{"formula": "triclinic Ga3Al3PAs5", "sg": "No. 1", "case": "neutral missing Al atom (site 1 of 3), vs. pure elements, 24 atoms/cell", "xc": "SCAN+rVV10", "remark": "doubtful: it includes the strain energy of another functional's geometry", "formation energy [eV]": 4.5}
{"formula": "hexagonal CdO", "sg": "No. 194", "case": "(0001) face, thickness t = 9.5 Å", "xc": "r²SCAN+D4+SOC", "ionization potential [eV]": 5.4}
{"formula": "hexagonal Ni3AgIn2", "sg": "No. 187", "case": "neutral missing Ni atom, 36 atoms per supercell", "xc": "HSE", "density of states within about 0.4 eV of the Fermi level [states/eV per atom]": 0.432}
{"formula": "trigonal Pt2Cu", "sg": "No. 156", "case": "neutral Pt-on-Cu antisite defect (next to 3 Cu and 9 Pt), 36 atoms per supercell", "xc": "r²SCAN", "density of states within about 0.4 eV of the Fermi level [states/eV per atom]": 0.825}
{"formula": "In2Ga2N3As", "sg": "R3m", "case": "(11-20) surface, 7.1 Å film", "xc": "r²SCAN+D3(BJ)-ATM", "ionization potential [eV]": 5.1}
{"formula": "cubic ZrTaV4", "sg": "No. 216", "case": "neutral missing vanadium atom, 24 atoms per supercell", "xc": "r²SCAN-L", "density of states within about 0.4 eV of the Fermi level [states/eV per atom]": 1.495}
{"formula": "Hf2AlN MAX phase", "case": "neutral Al-on-Hf antisite defect, 32 atoms per supercell", "xc": "AM05", "density of states within about 0.4 eV of the Fermi level [states/eV per atom]": 0.337}
{"formula": "triclinic La2W2O9", "case": "W-site Cd (6-fold site), site fraction 1/4", "xc": "GGA-PBEsol", "net spin moment of the cell [μB]": 4, "largest spin moment on one atom [μB]": 0.765}
{"formula": "La2YIn3Se4S2", "sg": "P-1", "xc": "r²SCAN", "mean electron effective mass [electron masses]": 1.14}
{"formula": "Zr3S2Se4", "sg": "P3m1", "xc": "rVV10", "elastic constant C13 [GPa]": 11.66, "elastic constant C33 [GPa]": 43.54, "elastic constant C44 [GPa]": 10.53, "Poisson's ratio (Hill average)": 0.242}
{"formula": "β-Y2Si2O7", "sg": "C2/m", "xc": "HISS", "computed widest gap near the Fermi level [eV]": 7.546, "computed gap between filled and empty levels [eV]": 7.546}
{"formula": "tetragonal Ti5In2Bi", "sg": "No. 139", "case": "(100) face, thickness t = 4.2 Å", "xc": "HSE", "work function [eV]": 4.0}